subsurface S interstitial at the Al-terminated θ-CuAl2(001) surface, S areal density 1.4 nm⁻², energetically preferred site between 2.15 and 5 Å deep by rev-vdW-DF2 -> height h of S above the top atoms of the bare surface -3.44 Å, distance between S and the closest Al atom 2.27 Å, Bader effective charge of S -1.78 e
transition state for diffusion of H into the stepped Mo(321) surface, the most weakly bound atom of an adsorbed layer of 14.4 H atoms/nm² (8 per cell), with the others left on the surface, between its most stable site up to 2.15 Å deep and that 2.15 to 4.3 Å deep by rev-vdW-DF2 -> smaller of the two hydrogen normal-mode frequencies transverse to the reaction path with the host immobilized 1317 1/cm, higher of the two H vibrational frequencies perpendicular to the path (host atoms fixed) 2012 1/cm
additional barium atom in the amorphous Al2O3 matrix, in charge state +2, EF = (E_VBM + E_CBM)/2, averaged over the most favourable site per cell by r²SCAN (remark: not checked against measurements; a learned potential made the glass; the glass settled further in some cells) -> formation energy with μ_Ba = E(bulk Ba) -2.46 eV, solution energy with a gas-phase Ba atom as reference -4.47 eV
rutile TiO2, Mg_Ti, charge -1, spin 1/2, about Cs symmetry, nucleus: O with 3 Ti at 1.93 to 2.01 Å, 2.76 Å from the atom with the most spin, mean of 2 alike by r2SCAN on HSE06 geometries (remark: this charge is never the stable one) -> ¹⁷O CQ 1.42 MHz, spin density integrated over the atom's Voronoi cell 0.024 electrons
gaseous BCl2(NMe3), name: dichloro(trimethylamine)boron by ωB97X-D3(BJ) -> zero-point energy EZP 3.574 eV
beta-SiC, Cu_Si, chemical potentials referenced to the elemental phases by HSE (remark: not checked against measurements) -> ΔHf (EF = E_VBM + Eg/2) 5.73 eV, energetically most favorable charge state, Fermi level halfway between VBM and CBM 0.00 e, ΔEf(q = +1) with the Fermi energy at the VBM 5.54 eV, ΔEf(q = 0) with the Fermi energy at the VBM 5.73 eV, ΔEf(q = -1) with the Fermi energy at the VBM 7.11 eV, ΔEf(q = -2) with the Fermi energy at the VBM 9.05 eV
the gas-phase dissociation HfH(iPr)3⁺ (rearranged) → Hf(iPr)3⁺ (rearranged) + H by ωB97M-V//ωB97X-D3(BJ) (remark: not checked against measurements) -> energy of dissociation at 0 K 1.19 eV
amorphous WO3 with 4.1 OH per nm² (a model of tungsten's native oxide), carrying the product of O-H* + Ru(EtCp)2 → O-Ru(EtCp)* + EtCpH, reaction Ru(EtCp)* + H2 → RuH(EtCp)* + H* (with that H on an atom that held the fragment), surface cell area 1.46 nm², p = 10 Pa by transition-state theory on HSE06-D3(BJ)//r2SCAN+rVV10 (remark: not checked against measurements; its electronic state is in doubt; may be too low, as electrons probably enter the slab's coarsely sampled conduction band; one patch of a glass that a learned potential made; the product can fall back, so it assumes a further step that takes 1 s) -> base-10 logarithm of the per-site net rate in s⁻¹ at 150 °C, assuming no competing reactions -15.3, base-10 logarithm of the per-site net rate in s⁻¹ at 250 °C, assuming no competing reactions -14.4, base-10 logarithm of the per-site net rate in s⁻¹ at 350 °C, assuming no competing reactions -13.8, base-10 logarithm of the per-site net rate in s⁻¹ at 450 °C, assuming no competing reactions -13.3